transition-state theory on ωB97M-V//r2SCAN+rVV10 run on a-SiO2 slab with 4.1 surface OH per nm², reaction [C4H10O3P]* + Ru(dmbd)(CO)3 → [C4H10O3P]Ru(dmbd)(CO)2* + CO (Ru(dmbd)(CO)3 = tricarbonyl(2,3-dimethylbutadiene)ruthenium) at a full inhibitor layer of butylphosphonic acid (bound by BuPO3H2 + OH* → PC4H10O3* + H2O; 3.4 per nm²), A = 1.45 nm², P = 10 Pa (remark: not checked against measurements; an unconfirmed saddle; one patch of a glass that a learned potential made; the slab has a lower form; with estimated vibrations) finished: k_B T² d ln k/dT for the reaction from the adsorbed state at 250 °C = 1.31 eV, lg(k/s⁻¹) for the reaction starting from the adsorbed state, 250 °C = 1.0, log10 of the rate constant of the reverse reaction in s⁻¹ at 250 °C = 8.9, decadic logarithm of the reaction probability per incident molecule at 250 °C = -11.6
transition-state theory on rev-vdW-DF2//r2SCAN+rVV10 run on amorphous Si3N4 with surface densities of 4.3 NH2 and 4.3 NH per nm², reaction N-H* + SiMe3(NEt2) → N-SiMe3* + HNEt2 (SiMe3(NEt2) = (diethylamino)trimethylsilane), A = 1.16 nm², P = 10 Pa (remark: this method missed its lab check on sticking probabilities; its edge-sharing tetrahedra may be unusually reactive; one patch of a glass that a learned potential made; the slab has a lower form) finished: k_B T² d ln k/dT for the reaction from the adsorbed state at 250 °C = 1.44 eV, lg(k/s⁻¹) for the reaction starting from the adsorbed state, 250 °C = -3.2, log10 of the rate constant of the reverse reaction in s⁻¹ at 250 °C = -4.4, decadic logarithm of the reaction probability per incident molecule at 250 °C = -15.5
transition-state theory on rev-vdW-DF2//r2SCAN+rVV10 run on bare (110) face of tungsten, reaction Zr(NMe2)4 → C8H23N4Zr* + H* (by C-H scission; Zr(NMe2)4 = tetrakis(dimethylamido)zirconium) at a full inhibitor layer of aniline (bound by aniline → C6H6N* + ½ H2; 2.0 per nm²), A = 1.48 nm², P = 10 Pa (remark: not checked against measurements; its electronic state is in doubt; with estimated vibrations) finished: k_B T² d ln k/dT for the reaction from the adsorbed state at 250 °C = 0.35 eV, lg(k/s⁻¹) for the reaction starting from the adsorbed state, 250 °C = 4.6